HSE06 ΔSCF gives an added Hf atom (bonded to 6 O at 1.96 to 2.55 Å; 1.0 Å into the amorphous SiO2 from the interface) at interstitial Hf (charge +2; 1.0 Å into the amorphous SiO2 from the interface) in a stack of layer of (001)-oriented m-HfO2 with an amorphous SiO2 underlayer (remark: atoms' shifts narrowly missed their lab check; one small model of the interface; includes a wider rearrangement of the stack; atoms move off their sites; the frozen core made Hf's shifts 21% too large in test molecules; includes this model's interface dipole) a Hf 4f BE shift vs. the mean BE inside defect-free m-HfO2 of 1.26 eV.
HSE06 ΔSCF on r²SCAN geometries predicts that Al(Hf)–Al(Hf) in monoclinic HfO2 [P2_1/c] (charge 0, atom: Hf with 6 O at 1.98 to 2.24 Å, 3.6 Å from the defect) (remark: such values missed their lab check, which had only other elements; the frozen core may make Hf's shifts 10 to 20% too large) has a Hf 4f core-level shift relative to the perfect crystal of 0.09 eV.